DFT results

Calculations on a Ga atom (neighbours O at 1.82, 1.85 and 1.87 Å; nearest metal Zn at 3.04 Å; 1.8 Å from the defect) with the most spin in its sphere at an O vacancy (charge +1; the missing O was bonded to 1 In and 2 Ga; nearest metals Ga at 1.8 Å, Ga at 2.0 Å, In at 2.5 Å, In at 3.2 Å and Ga at 3.7 Å) in amorphous InGaZnO4 generated with a cooling rate of 3 K/ps with r2SCAN (remark: a learned potential made the glass; this form is never the stable one in HSE06) yield a s-channel spin population in the atom's projector augmented-wave sphere of 0.053 electrons, a p contribution to the atom's net spin in its projector augmented-wave (PAW) sphere of 0.077 electrons and a spin-up minus spin-down d occupation in the atom's PAW sphere of 0.010 electrons.
Calculations on an O atom (neighbours Ga at 1.89 Å (which has 4 O), Zn at 1.97 Å (3 O), Zn at 2.13 Å (4 O), In at 2.60 Å (6 O); 3.42 Å from the defect) at an O vacancy (charge +1; the missing O was bonded to 1 In, 1 Ga and 2 Zn; nearest metals Zn at 1.9 Å, Zn at 1.9 Å, In at 2.2 Å, Ga at 2.9 Å and Ga at 3.6 Å) in amorphous 1:1:2 indium-gallium-zinc oxide with LAK on r2SCAN geometries (remark: a learned potential made the glass; it may ionize in a larger cell; this form is never the stable one in HSE06) yield a s-channel spin population in the atom's projector augmented-wave sphere of 0.003 electrons and a p contribution to the atom's net spin in its projector augmented-wave (PAW) sphere of 0.042 electrons.
Calculations on an In atom (neighbours O at 2.13, 2.13, 2.14, 2.16, 2.22 and 2.44 Å; nearest metal Zn at 3.02 Å; 3.61 Å from the defect) at an O vacancy (charge +1; the missing O was bonded to 3 Ga; nearest metals Ga at 1.8 Å, Ga at 1.9 Å, Ga at 2.1 Å, Zn at 2.7 Å and Ga at 3.6 Å) in amorphous In-Ga-Zn oxide (In:Ga:Zn = 1:2:1) with LAK on r2SCAN geometries (remark: a learned potential made the glass; this form is never the stable one in HSE06) yield a s-channel spin population in the atom's projector augmented-wave sphere of 0.001 electrons, a p contribution to the atom's net spin in its projector augmented-wave (PAW) sphere of 0.002 electrons and a spin-up minus spin-down d occupation in the atom's PAW sphere of 0.001 electrons.
With r2SCAN, we obtain for a Zn atom (neighbours O at 1.86, 1.90 and 1.97 Å; nearest metal Ga at 2.83 Å; 2.01 Å from the defect) at an O vacancy (charge +1; the missing O was bonded to 1 In, 1 Ga and 1 Zn; nearest metals Ga at 1.7 Å, Zn at 2.0 Å, In at 2.1 Å, In at 3.3 Å and Zn at 3.4 Å) in amorphous 2:1:2 indium-gallium-zinc oxide (remark: a learned potential made the glass; the structure isn't a minimum in HSE06; this form is never the stable one in HSE06) a s-channel spin population in the atom's projector augmented-wave sphere of 0.004 electrons, a p contribution to the atom's net spin in its projector augmented-wave (PAW) sphere of 0.026 electrons and a spin-up minus spin-down d occupation in the atom's PAW sphere of 0.024 electrons.